Calculated properties

* Co(CO)2 on the Al-precovered (13.2 atoms nm⁻²), Al/Co-terminated CoAl(110) surface, A = 0.91 nm²: RPBE//rev-vdW-DF2 (remark: the same calculation in rev-vdW-DF2 missed its lab check on clean surfaces) formation energy w.r.t. Co(s) + CH4(g) + H2O(g) + H2(g) 2.25 eV
* F_i in a-Ga-Zn-O (Ga:Zn = 1:1), site where it relaxes to a fluoride ion in the -1 charge state, d(F–Zn) = 2.07, 2.11, 2.27 Å, EF = EC, μ_F = ½E(F2): hybrid DFT (HSE06) (remark: a learned potential made the glass; not checked against measurements; one site in one model) formation energy in charge state -1 -3.54 eV
* interstitial oxygen close to the interface of SiO2 with the (11-20) face of 4H-SiC, 1.7 Å into the amorphous SiO2 from interface 1, bonded to 1 O + 1 Si at charge 0, bonded to 2 Si at charge -2, Fermi level at the VBM of 4H-SiC, against O2 molecules: hybrid DFT (HSE06) (remark: one site in one model; its rebonding leaves an atom further out short of a bond; its depth differs with its charge; not checked against measurements) defect formation energy in charge state -1 1.42 eV, defect formation energy in charge state -2 3.25 eV
* CHCHCHCHCCH* on W(110): RPBE//rev-vdW-DF2 (remark: the same calculation in rev-vdW-DF2 missed its lab check) ΔEf [CH4(g)/H2(g) reference] 5.33 eV
* fluorine substituting for oxygen in amorphous InGaZnO4 generated with a cooling rate of 270 K/ps, O site originally coordinated by two Zn (1.87, 1.98 Å) and two In (2.08, 2.22 Å), Fermi level at the CBM, relative to ½F2 and ½O2: hybrid DFT (HSE06) (remark: a learned potential made the glass; not checked against measurements; one site in one model) formation energy in charge state +1 -1.14 eV
* missing O atom near the interface of noncrystalline Al2O3 with the β-Ga2O3(-201) surface, 1.1 Å into the β-Ga2O3 from interface 1, at a site bonded to 3 Ga, Fermi level at the VBM of β-Ga2O3, against O2 molecules: hybrid DFT (HSE06) (remark: one site in one model; not checked against measurements) defect formation energy in charge state +1 2.20 eV, defect formation energy in charge state 0 4.19 eV
* HCO adsorbed on Mo(110) precovered with 1.1 PhMe per nm², 1.75 nm² cell: RPBE//rev-vdW-DF2 (remark: the same calculation in rev-vdW-DF2 missed its lab check on clean surfaces) E_form (ref. CH4(g), H2O(g), H2(g)) 0.96 eV
* In on As's site near the interface of HfO2 on In-terminated InAs(001), 8.2 Å into the InAs from interface 1, the upper cation-terminated (001) face of InAs against HfO2, at a site bonded to 4 In, Fermi level at the VBM of InAs, against tetragonal In and grey As: HISS (remark: one site in one model; not converged with the cell's size; a hybrid's energy for a metal is a doubtful reference; not checked against measurements) defect formation energy in charge state +2 2.37 eV